First-principles data

Q: What does hybrid DFT (HSE06) give for interstitial C near the interface of SiO2 on 4H-SiC(1-100) (0.9 Å into the 4H-SiC from interface 1, bonded to 3 C at charge +2, bonded to 3 C + 1 Si at charge -4) (remark: one site in one model; the defect moves or rebonds away from this site; this method missed its lab check)?
A: The isotropic C-13 hyperfine parameter of the atom with the largest spin population, charge -1 is 64.5 MHz.